First-principles data

crystal & symmetry & case & method & remark & ionisation energy [eV] \\
\hline
Bi$_2$S$_5$Sr$_2$ & P$\bar{3}$m1 & (0001) slab & r2SCAN+rVV10 & - & 6.91 \\
ordered CdSiAs$_{1.5}$P$_{0.5}$ & C2 & (1 0 1) slab & r2SCAN+rVV10 & - & 5.41 \\
Cl$_3$HgTl & Pnma & (0 0 1) slab & r2SCAN+rVV10 & - & 6.62 \\
CGa$_{24}$Ge$_5$O$_{48}$ & P2/m & (1 0 1) slab & DFT-r2SCAN & - & 7.66 \\
NaCuZrSe3 & Pnma & (100) surface & r2SCAN+rVV10 & - & 3.59 \\
HgPo$_3$Pt$_2$ & P$\bar{3}$m1 & (0001) slab & DFT-r2SCAN & - & 4.55 \\
Na2BrCl & R-3m & (10-14) surface & DFT-r2SCAN & - & 6.49 \\
LiS$_3$SrY & C2/m & (1 0 0) slab & DFT-r2SCAN & - & 5.39 \\
Cu$_3$Mo$_2$O$_9$ & P$\bar{1}$ & (1 1 0) slab & DFT-r2SCAN & - & 6.60 \\
Ca$_2$N$_2$Si & P4$_2$/mbc & (0 0 1) slab & DFT-r2SCAN & - & 2.85 \\
BaK$_2$Nb$_2$O$_7$ & I4/mmm & (0 0 1) slab & DFT-r2SCAN & - & 4.16 \\
ordered Hg$_{0.5}$Cd$_{0.25}$Zn$_{0.25}$S & I$\bar{4}$2m & (0 0 1) slab & r2SCAN+rVV10 & - & 5.88 \\
ZrVO4 & P2/c & (010) surface & r2SCAN+U+rVV10 & - & 6.19 \\
ordered Sn$_{0.5}$Ge$_{0.5}$O$_2$ & P$\bar{4}$2$_1$m & (1 1 0) slab & r2SCAN+rVV10 & - & 7.82 \\
Cs$_2$SnTe$_4$ & Pnma & (1 0 1) slab & r2SCAN+rVV10 & - & 4.23 \\
Mg2HgZn2Se5 & I-4m2 & (001) surface & DFT-r2SCAN & - & 6.12 \\
CsLiZnTe2 & I-4m2 & (001) surface & r2SCAN+rVV10 & - & 2.53 \\
ordered Hg$_{0.25}$Cd$_{0.75}$O & Pmn2$_1$ & (0 1 0) slab & DFT-r2SCAN & - & 5.93 \\
Ag$_4$In$_3$LaO$_{32}$Se$_8$ & C2/m & (2 0 $\bar{1}$) slab & DFT-r2SCAN & - & 6.03 \\
ordered BeSe$_{0.5}$S$_{0.5}$ & P$\bar{4}$m2 & (1 1 2) slab & r2SCAN+rVV10 & - & 6.44 \\
LiS$_2$Sm & R$\bar{3}$m & (0001) slab & DFT-r2SCAN & 4f levels left out & 5.10 \\
Ba2CoWO6 & Fm-3m & (111) surface & DFT-r2SCAN & - & 3.55 \\
CdPo & F$\bar{4}$3m & (1 1 0) slab & DFT-r2SCAN & - & 5.05 \\
PRbZn & P6$_3$/mmc & (11$\bar{2}$4) slab & DFT-r2SCAN & - & 3.25 \\